DFT results

Task: estimate the PBE+D3(BJ) result for Zr2Se3Te in Cm, no. 8.
Answer: computed VBM–CBM gap 0.00 eV

Task: estimate the PBEsol+D3 result for a neutral vacant P site (site 2 of 3) in Be4AgLi3P4 in I4mm, no. 107 (24-atom cell) (remark: doubtful).
Answer: total spin moment ms of the cell 0.000 Bohr magnetons and maximum site-projected spin moment 0.000 Bohr magnetons

Task: estimate the DFT (PBE) result for In3NAs2 (100) in Imm2, no. 44 (8.1 Å film).
Answer: ionization potential 5.03 eV

Task: estimate the DFT (PBE) result for InAgHf4 (100) in C2/m, no. 12 (11.6 Å film).
Answer: mean density of states in a window of roughly ±0.2 eV centred on EF 1.284 states/eV per atom

Q: What does PET-OMat-S (machine-learned potential) give for Si3Ge in P-4m2, no. 115?
A: The mean atomic volume is 21.1 Å³/atom.

Q: What does HSE06@PBE give for the (11-20) surface of CaCd2As2 in P-3m1 (4.5 Å film)?
A: The ionization potential is 5.06 eV.

Q: What does DFT (r2SCAN) give for Ga on the Mg site in MnMgBaO3 in C2, no. 5 (1 in 6) (remark: doubtful)?
A: The total spin moment ms of the cell is 0.037 Bohr magnetons and the maximum site-projected spin moment is 4.374 Bohr magnetons.

Q: What does DFT (PBE) give for ZnScInO4 (11-20) in R3m, no. 160 (3.4 Å film)?
A: The ionization potential is 5.84 eV.